First-principles data

According to LDA+SOC, ZrTa [Cmmm] has a density of states at the Fermi level of 1.701 states/eV per atom and a mean Fermi velocity of 4.309 10⁵ m/s.
At the r2SCAN level, CoNiSi4 [R-3m] (+0.75% uniaxial strain along [11-20]) shows a density of states at the Fermi level of 0.184 states/eV per atom.
Experiment gives Ni (fcc, Fm-3m) an ordered moment of 0.6 μB (for Ni, 0 K, neutron diffraction). According to LDA, hexagonal close-packed Ni (started as hcp) has a density of states at the Fermi level of 2.122 states/eV per atom, a mean Fermi velocity of 2.102 10⁵ m/s, a spin polarisation near the Fermi level of -83.70 % and a largest spin moment on one atom of 0.621 μB.
According to PW91, TiN has a density of states at the Fermi level of 0.425 states/eV per atom and a mean Fermi velocity of 7.054 10⁵ m/s.
At the optB88-vdW level, Ni₂AgSn [Fm3̄m] (+1.6% biaxial strain in the (111) plane) shows a density of states at the Fermi level of 0.591 states/eV per atom and a mean Fermi velocity of 6.068 10⁵ m/s.
At the PBE level, ordered FeSe₀.₂₅Te₀.₇₅ [P3m1] (on the lattice of Mn4SeTe3) shows a density of states at the Fermi level of 1.249 states/eV per atom and a largest spin moment on one atom of 3.067 μB.
In experiments on CoSi2 (Fm-3m), the Young's modulus is 160 GPa, the C11 is 225 GPa (single crystal, 298 K, ultrasonic) and the C12 is 138 GPa (single crystal, 298 K, ultrasonic). According to PBEsol, fluorite-type CoSi2 [Fm-3m] has a density of states at the Fermi level of 0.338 states/eV per atom, a mean Fermi velocity of 7.556 10⁵ m/s, a shear modulus (Hill average) of 73.20 GPa, a Young's modulus (Hill average) of 195.1 GPa, an elastic constant C11 of 262.0 GPa and an elastic constant C12 of 160.8 GPa.
According to WC, HfZrCSe [R3m] (-1.2% biaxial strain in the (0001) plane) (remark: doubtful: the smearing may have much effect on the result) has a density of states at the Fermi level of 0.284 states/eV per atom.
According to r2SCAN, Ti₃NiSi₄ [Pm] has a density of states at the Fermi level of 0.443 states/eV per atom.
According to LDA, MoW3 [Fm-3m] (remark: doubtful: the k-mesh, or the interpolation on it, may be too coarse) has a density of states at the Fermi level of 0.534 states/eV per atom and a mean Fermi velocity of 5.007 10⁵ m/s.
At the optB86b-vdW level, NbMoSe₃S [P3m1] shows a density of states at the Fermi level of 0.490 states/eV per atom.
At the PBEsol level, B11 TiCu (-0.5% biaxial strain in the (100) plane) shows a density of states at the Fermi level of 0.612 states/eV per atom, a mean Fermi velocity of 3.896 10⁵ m/s, an energy relative to the unstrained cell of 0.498 meV/atom and a mean in-plane stress, positive in tension of -0.863 GPa.
At the PBEsol level, Mn6IrPt [P-6m2] (+1.5% biaxial strain in the (0001) plane) shows a density of states at the Fermi level of 0.803 states/eV per atom.
According to r2SCAN+rVV10, Si₂CGe [R3m] (+3% uniaxial strain along [0001]) has a density of states at the Fermi level of 0.190 states/eV per atom, an energy relative to the unstrained cell of 8.700 meV/atom and a uniaxial stress, positive in tension of 5.736 GPa.
According to SCAN, IrSe₂ [P3̄m1] has a density of states at the Fermi level of 0.599 states/eV per atom and a mean Fermi velocity of 4.570 10⁵ m/s.
According to PBEsol, TaIrAl2 [I-4m2] (-2.4% uniaxial strain along [110]) has a density of states at the Fermi level of 0.556 states/eV per atom, a mean Fermi velocity of 3.576 10⁵ m/s, an energy relative to the unstrained cell of 7.619 meV/atom and a uniaxial stress, positive in tension of -6.878 GPa.
According to PBEsol+D3(BJ), ZnSiPBi [R3m] (remark: doubtful: the k-mesh, or the interpolation on it, may be too coarse) has a density of states at the Fermi level of 0.661 states/eV per atom and a mean Fermi velocity of 5.157 10⁵ m/s.
According to PBEsol, Ru₃Rh₂Al₅ [P4/mmm] (remark: doubtful: the k-mesh, or the interpolation on it, may be too coarse) has a density of states at the Fermi level of 0.577 states/eV per atom.
According to r2SCAN, PtPdZn2 [Pmmm] has a density of states at the Fermi level of 0.188 states/eV per atom and a mean Fermi velocity of 11.80 10⁵ m/s.
According to PBEsol, AuAgMg₂ [Pmm2] (on the lattice of AuAgCd2) has a density of states at the Fermi level of 0.282 states/eV per atom and a mean Fermi velocity of 12.55 10⁵ m/s.
According to LDA, Sr₂TiNbSe₆ [P3̄m1] (on the lattice of Ba2TiNbSe6) has a density of states at the Fermi level of 0.168 states/eV per atom.
At the PBEsol level, Cu (+3% uniaxial strain along [111], other dimensions held) shows a density of states at the Fermi level of 0.305 states/eV per atom, a mean Fermi velocity of 10.79 10⁵ m/s and a uniaxial stress, positive in tension of 7.715 GPa.
At the PBE+rVV10L level, an isolated sheet of CuNi₂I₆ (remark: doubtful) shows a density of states at the Fermi level of 0.596 states/eV per atom and a spin polarisation near the Fermi level of 53.92 %.
According to PBEsol, Ti₂CN [P4/mmm] (-1% uniaxial strain along [100]) has a density of states at the Fermi level of 0.303 states/eV per atom, a mean Fermi velocity of 6.142 10⁵ m/s, an energy relative to the unstrained cell of 1.516 meV/atom and a uniaxial stress, positive in tension of -5.043 GPa.